We ran PBEsol on HSE06 geometries on Co replacing Al in corundum (Al2O3) (charge -1, spin 3/2, about C3 symmetry, nucleus: Al with 6 O at 1.86 to 1.98 Å, 3.44 Å from the atom with the most spin, mean of 3 alike) (remark: the isotropic part lacks core polarization) and found that its isotropic component of the aluminum-27 hyperfine interaction is 1.10 MHz and its ²⁷Al anisotropic hyperfine constant b (A∥ = a + 2b) is 0.55 MHz.